At the PBEsol level, hexagonal iron monogermanide [P6/mmm, no. 191] shows a density of states within about 0.2 eV of the Fermi level of 0.794 states/eV per atom, a spin polarisation near the Fermi level of -57.56 % and a largest spin moment on one atom of 1.356 μB. When it is measured, the ordered moment is 1.7 μB (hexagonal, for Fe, neutron diffraction).
According to MS0, Ag₃Rb₂FrSb₂ [R3̄m, no. 166] has a volume of 35.7 Å³/atom.
At the PET-MAD-S 1.6+D3(BJ) (machine-learned potential) level, RhAlF₆ [R3̄, no. 148] shows a shear modulus (Hill average) of 50.29 GPa, a Young's modulus (Hill average) of 116.5 GPa, an elastic constant C11 of 111.9 GPa, an elastic constant C12 of -4.47 GPa, an elastic constant C13 of 47.14 GPa and an elastic constant C33 of 138.1 GPa.
At the EAM (force field) level, AlCuCoTi [Pmmm, no. 47] (remark: doubtful: it relaxed to a cell whose proportions differ from the given one's by over 8%) shows a lowest optical phonon at the zone centre (negative if imaginary) of -68.24 cm⁻¹.
At the r2SCAN level, iron monotelluride [Fm3̄m, no. 225] (remark: not the ground state; doubtful: the run may have ended in a false, metastable or unconverged electronic or spin state) shows a theoretical band gap of 0.00 eV.
At the PBEsol level, ZnCd₃TeS₃ [Pmm2, no. 25] shows a volume of 25.4 Å³/atom.
At the LDA level, NaNCO [R3m, no. 160] (at 7.5 GPa) shows a mean electron mass of 0.61 m_e.
According to optB88-vdW, AlRhPdTa [I4/mmm, no. 139] has a volume of 15.0 Å³/atom.